First-principles data

The (20-3) surface of La2AuP2O (C2/m) was studied in r2SCAN, where its γ_surf equals 0.70 J m⁻². The (120) surface of Zn2InPN4 (Pmn21) was studied in r2SCAN+rVV10, where its γ_surf equals 1.65 J m⁻². Cu₄Ba₃Sb₄ (2 0 1) (C2/m) was studied in r2SCAN, where its γ_surf equals 0.57 J m⁻². Ca₃Sr₅Si₄ (1 0 1) (Pm) was studied in r2SCAN (remark: may be polar), where its γ_surf equals 0.76 J m⁻². Within r2SCAN, Ru₅Zr₄Y (1 1 1) (P4/mmm) is found to have a γ_surf of 2.31 J m⁻². Fe₂LuSi₂ (1 0 5) (I4/mmm) was studied in r2SCAN, where its γ_surf equals 1.95 J m⁻². 1T-HfTe₂ (0001) was studied in r2SCAN+rVV10, where its γ_surf equals 0.17 J m⁻². K₂TeS₃ (0 1 1) (P2₁/c) was studied in r2SCAN, where its γ_surf equals 0.13 J m⁻². Within r2SCAN, the (010) surface of Gd2Si4CN6 (P21/c) is found to have a γ_surf of 1.74 J m⁻². The (001) surface of TaMoN (P4/nmm) was studied in r2SCAN+rVV10, where its γ_surf equals 1.80 J m⁻². Within r2SCAN, WNb₄Si₃ (3 2 1) (I4/mcm) is found to have a γ_surf of 2.55 J m⁻². The (100) surface of Hg2MoO3(SeO3) (Pbcm) was studied in r2SCAN, where its γ_surf equals 0.32 J m⁻². Within r2SCAN, HgAg₂GeSe₄ (1 0 2) (I4̄2m) is found to have a γ_surf of 0.29 J m⁻². Within r2SCAN+rVV10, I₃Br (1 0 2) (P1̄) is found to have a γ_surf of 0.14 J m⁻². Within r2SCAN, C15 Laves phase Ir₂Ce (1 0 0) is found to have a γ_surf of 1.80 J m⁻². Ga₇ScN₈ (0 0 1) (Cm) was studied in r2SCAN, where its γ_surf equals 1.71 J m⁻². The (10-14) surface of Ba3SeO6 (R-3) was studied in r2SCAN+rVV10, where its γ_surf equals 0.89 J m⁻². Al₃Ti₂Zr₃ (0001) (P6₃/mcm) was studied in r2SCAN, where its γ_surf equals 1.84 J m⁻². Within r2SCAN, the (01-11) surface of LiGdTe2 (P3m1) (remark: may be polar) is found to have a γ_surf of 0.42 J m⁻². Within r2SCAN+rVV10, GaNaTe₂ (1 1 0) (I4/mcm) (remark: may be polar) is found to have a γ_surf of 0.71 J m⁻². Within r2SCAN+U, Ti₄BaO₉ (0 0 1) (Pmmn) is found to have a γ_surf of 0.63 J m⁻². Within r2SCAN+U, double perovskite WNiBa₂O₆ (1 0 0) is found to have a γ_surf of 1.25 J m⁻². WHf₅Sr₂₄O₃₆ (1 1 0) (P3̄) was studied in r2SCAN, where its γ_surf equals 0.85 J m⁻². Within r2SCAN, Al₄CaSr (1 1 0) (F4̄3m) is found to have a γ_surf of 0.94 J m⁻².